Formula; Symmetry; Case; Functional; Result
P42/nmc ZrO2(001) on I4/mmm Ba2SnO4(001); -; -; r²SCAN+rVV10; "interfacial work of separation 1.09 J m-2; shortest distance across the interface 1.90 angstrom; dipole potential step across the interface 2.53 eV"
Zr9S2(110) [I41/amd] on a Ta2B(101) [I4/mcm] substrate; -; -; r²SCAN+rVV10; "interfacial work of separation 4.33 J m-2; shortest distance across the interface 2.36 angstrom; interfacial contact potential -0.160 eV"
Bi2Te3(0001) [R-3m] on a Si(111) [Fd-3m] substrate, fit 3; -; -; r²SCAN+rVV10; shortest distance across the interface 2.62 angstrom
RuAl(110) on HfO2(001) (baddeleyite structure); -; -; r²SCAN+rVV10 with HSE06 band edges; Schottky barrier height for electrons 1.77 eV
rhombohedral Ir2B; R-3m; no spin; r2SCAN; V/N 12 A^3/atom
Cs2SnCl6(110) [Fm-3m] on a NaO(10-10) [P-62m] substrate; -; -; r²SCAN+rVV10; "interfacial work of separation 0.605 J m-2; shortest distance across the interface 2.51 angstrom; dipole potential step across the interface 1.78 eV"
TbN(100) [Fm-3m] on a TiO2(100) [P42/mnm] substrate; -; -; r²SCAN+rVV10; "interfacial work of separation 0.846 J m-2; shortest distance across the interface 2.35 angstrom; dipole potential step across the interface -2.08 eV"
Fm-3m LiBr(110) on I4/mmm Ba2ZrO4(001), fit 2; -; -; r²SCAN+rVV10 with HSE06 band edges; "valence-band offset (LiBr minus Ba2ZrO4) -0.702 eV; conduction-band offset (LiBr minus Ba2ZrO4) 0.821 eV"